Simulation summary

Crystal	Symmetry	System	Functional	Remark	⁶⁹Ga quadrupolar coupling constant C_Q [MHz]	Quadrupolar asymmetry parameter η_Q	Voronoi atomic spin population ρ [electrons]	Integrated s spin density inside the atomic PAW sphere [electrons]	Integrated p spin density inside the atomic PAW sphere [electrons]	Atomic d spin population ρ_d (PAW sphere) [electrons]
wurtzite GaN	P63mc	Fe on Ga's site next to interstitial N, charge +1, spin 5/2, about C1 symmetry, nucleus: Ga with 4 N at 1.93 to 1.96 Å, 3.17 Å from the atom with the most spin	hybrid DFT (HSE06)	a state with opposed spins is lower; not HSE06's ground state	4.80	0.71	0.008	0.002	0.004	0.003